First-principles data

Formula  Case  Method  Remark  Desorption energy of the gaseous product [eV]
amorphous SiO2 surface bearing 4.1 OH per square nanometre  etch step (*O)2SiF2 + HF(g) + HF(g) → (*O)SiF3 + *OH + HF(g) (HF breaking the Si-O back bond, with a second HF as the proton's relay), 1.45 nm² cell, Si site starting with 1.58 and 1.58 Å bonds to F and 1.59 and 1.61 Å bonds to O  r2SCAN+rVV10  not checked against measurements; a better way to the gas may need less; one patch of a glass that a learned potential made; one site of one small amorphous model; the reference surface relaxed to a lower form; the surface is metastable, as it has a lower form  0.74